{"formula": "niobium diboride", "sg": "P-3m1, No. 164", "case": "substitutional tungsten impurity at the niobium site, 1 out of 18", "xc": "r2SCAN", "substitution energy E_sub [eV]": 2.07}
{"formula": "Co2Pt2Ni3", "sg": "P-1", "xc": "r2SCAN", "electronic density of states near the Fermi level (within about 0.4 eV) [states/eV per atom]": 0.891, "spin polarization around the Fermi energy [%]": -68.53, "largest atomic spin magnetic moment [μ_B]": 2.091}
{"formula": "Ga2Pt4Sr", "sg": "P42/mnm, No. 136", "case": "(001)-oriented surface, t_film = 8.0 Å", "xc": "r2SCAN", "remark": "doubtful", "electronic density of states near the Fermi level (within about 0.2 eV) [states/eV per atom]": 0.360}
{"formula": "Ti5TaC4Si2", "sg": "P-3m1, No. 164", "case": "neutral titanium vacancy (site 3 of 3), 48-site supercell, all Δμ = 0 relative to the elemental phases", "xc": "PBEsol", "E_f [eV]": 8.15}
{"formula": "auricupride (Cu3Au)", "xc": "r2SCAN-L", "electronic density of states near the Fermi level (within about 0.4 eV) [states/eV per atom]": 0.290}
{"formula": "CsO3Cl", "sg": "R3m, No. 160", "case": "(11-20)-oriented surface, t_film = 12.7 Å", "xc": "PBEsol", "EA [eV]": 1.18}
{"formula": "Zn5MgBa3Sb6", "sg": "P31m, No. 157", "xc": "PBEsol", "atomic volume [Å^3/atom]": 28.7}
{"formula": "Sn5NiY3", "sg": "P-62m, No. 189", "case": "(10-10)-oriented surface, t_film = 6.6 Å", "xc": "HSE06", "work function [eV]": 3.19}
{"formula": "ZrFeP", "sg": "Pnma", "xc": "HSE06", "electronic density of states near the Fermi level (within about 0.4 eV) [states/eV per atom]": 0.459}
{"formula": "CrMn2CGe", "sg": "I4/mcm, No. 140", "case": "(100)-oriented surface, t_film = 10.4 Å", "xc": "HSE06", "computed bandgap energy [eV]": 0.00}
{"formula": "Hg2Zn2S3Se", "sg": "Pm", "case": "neutral S vacancy (site 3 of 3), 32-atom cell", "xc": "evGW0@PBEsol", "computed maximum gap around the Fermi energy [eV]": 1.966, "computed HOMO-LUMO gap [eV]": 1.966}
{"formula": "Al4GaInP6", "sg": "P3m1, No. 156", "xc": "HSE06", "computed maximum gap around the Fermi energy [eV]": 1.801, "computed HOMO-LUMO gap [eV]": 1.801}